phosphosilicate glass with one P to eight Si (modelled as Si32P4O74), reaction P=O + HCl → P(Cl)-OH of one molecule with one P=O bond, at one 1.45 Å bond picked as typical, with the attacked P bonded to O at 1.45, O at 1.57, O at 1.58 and O at 1.58 Å, and the double bond's O to 1 P, with the molecule beside it, before it reacts by r2SCAN+rVV10 (remark: the glass is a bond-switching model) -> Bader atomic charge Q of the attacked phosphorus centre 3.75 e, net charge of the double-bond O atom (Bader partitioning) -1.46 e, Bader effective charge of the Cl atom originating from the molecule -0.32 e, partial charge (Bader) on the transferred H 0.34 e